Within one-shot HSE06 on r2SCAN+rVV10 orbitals and geometries, a substrate-free SnO2 film (tetragonal rutile, P42/mnm) with (110) orientation and 6 layers of cations (2x1 cell, bare film, Ti-doped at 1 Sn sites, cell area 43 Å², dopants in the 2nd cation layer) (remark: not checked against measurements) is found to have a solution energy (taking up rutile TiO2 and giving off rutile SnO2) of 0.296 eV per Ti.